compound, space group, system, theory, remark, result
cubic AlN, "F-43m, cubic", "(111)[1-10] shear loading, all other σij = 0", r2SCAN, -, relative volume change at 1.4% shear strain 0.0 %; relative volume change at 3.5% shear strain 0.0 %; relative volume change at 7% shear strain -0.1 %; relative volume change at 10.5% shear strain -0.4 %; relative volume change at 14% shear strain -0.8 %; relative volume change at 17.5% shear strain -1.3 %
"fragmentation of surface-bound CH3CH(CH3)NCHCHNC(CH2)CH3 into CH3CH(CH3)NCH and CH3C(CH2)NCH adsorbates on NiSi(010) (Ni and Si in the terminating layer, unit cell edges b < a < c)", -, -, harmonic transition-state theory on RPBE//rev-vdW-DF2, "the saddle has no imaginary mode on a rigid slab; may include a sideways shift of the top layer, which this method favours", "log10 of the forward rate constant in s⁻¹ at 200 °C -3.3; log10 of the forward rate constant in s⁻¹ at 300 °C -0.4; log10 of the forward rate constant in s⁻¹ at 400 °C 1.6; log10 of the reverse rate coefficient in s⁻¹ per surface site at 300 °C, for unit coverages of the reacting species -1.1; log10 of the fraction of gas-phase collisions with the surface that lead to reaction at 300 °C -3.9"
the reaction CH3OH* → CH2OH* + H* on Ru(10-15) precovered with 5.9 C2H5 per nm², -, 1.35 nm² cell, RPBE//rev-vdW-DF2, "the layer rearranges into a higher form than its reference, and a lower one may exist; the layer rearranges into a lower form than its reference; the layer has a lower arrangement that the search missed; the barrier may be too high, as the path starts above the reactants' lowest state; the search may have missed a lower arrangement of the layer", reverse activation barrier from the separately adsorbed products 1.16 eV
Si-I, -, "point defect Rh(i), charge +1, spin 1, about Td symmetry, nucleus: Si with 4 Si at 2.36 to 2.40 Å and 1 Rh at 2.75 Å, 2.75 Å from the atom with the most spin, mean of 6 alike", HSE06, "rough, as it's sensitive to the k-mesh; the isotropic part lacks core polarization", ²⁹Si principal hyperfine coupling constant (smallest in magnitude) -1.77 MHz; middle principal silicon-29 HFC value by magnitude -2.53 MHz; largest-magnitude principal value of the ²⁹Si hyperfine tensor -9.10 MHz
orthorhombic Mo2C, "Pbcn, orthorhombic", "vacancy-mediated migration of Ag, replacing molybdenum, paired with a molybdenum vacancy, with a < c < b", RPBE on r2SCAN geometries, not checked against measurements, "vacancy–solute binding energy, positive for attraction 0.47 eV"
free-standing fluorite (Fm-3m) CeO2(100) slab with 6 cation layers, -, "surface substitution 3 O → 2 N, coverage 1 per 29 Å² on each side", one-shot HSE06 on r2SCAN+rVV10 orbitals and geometries, not checked against measurements; one-shot gaps come out too wide in this compound; the k-mesh can miss a band edge, mean electron affinity of the two faces 1.65 eV; calculated electronic band gap (counting any surface states) 3.40 eV
germanium interstitial in amorphous TiO2, -, "charge state q = +4, electron chemical potential at midgap, average over the cells' most stable sites", HSE06 on r2SCAN geometries, not checked against measurements; a learned potential made the glass, E_sol vs. isolated Ge atom -7.51 eV
zinc-blende InP, "F-43m, cubic", "Cd(In)-P(In) pair, charge -1, C1 symmetry, local vibrational mode: the 4th highest of 10, mostly of atoms other than the defect's P, in a phonon gap", r2SCAN, "its lab check passed, but had no case like this", harmonic wavenumber 278 cm-1
interstitial O near the interface of amorphous Al2O3 on amorphous SiO2, -, "2.0 Å into the amorphous Al2O3 from interface 1, bonded to 3 Al at charge +2, bonded to 4 Al at charge -2, Fermi level at the VBM of amorphous Al2O3, against O2 molecules", r2SCAN, one site in one model; includes a wider rearrangement of the stack; not converged with the cell's size; an unsure charge correction; not checked against measurements, formation energy (q = -2) 1.36 eV
clean wurtzite ZnO(10-10) slab, -, "ordered monolayer of the alcohol C18H38O (R-OH → RO* + H*, R = octadecyl, H* on a surface anion)", r2SCAN+rVV10 on rev-vdW-DF2 geometries, "this kind of calculation missed its lab check; at one density or more, protons moved, so the layer isn't quite the equation's product", "coverage Γ of lowest E per molecule (tested at 2.98, 3.98 and 4.47) 4.47 molecules/nm²"
clean InAs(110) slab, -, "etch step *InBr2 + Br2(g) → *InBr2-Br + Br (on 1 As), where Br is shared with In (Br2 splitting its Br-Br bond; once the site has reacted with 2 Br2), cell area 1.57 nm²", transition-state theory on rev-vdW-DF2//r2SCAN+rVV10, not checked against measurements; a higher saddle may lie on the way; a lower path may exist; the saddle covers only a later part of the step; the saddle may be that of another motion, "log10 of the rate constant for crossing the barrier from the initial state, in s⁻¹, at 25 °C 10.5; log10 of the rate constant for crossing the barrier from the initial state, in s⁻¹, at 250 °C 11.3; log10 of the rate constant for crossing the barrier from the initial state, in s⁻¹, at 600 °C 11.7"
the reaction CoCp(CO)2* → Co(cyclo[CCHCHCHCH])(CO)2* + H* on Co/Si-terminated CoSi(100) precovered with 1.9 (Cp) per nm², -, 1.56 nm² cell, harmonic transition-state theory on optB88-vdW//rev-vdW-DF2, "the same calculation in rev-vdW-DF2 missed its lab check on clean surfaces' barriers; may be too fast, as any rise to the separated fragments isn't counted", "log10 of the reactive sticking probability at 300 °C, assuming no blocking by the layer 0.0"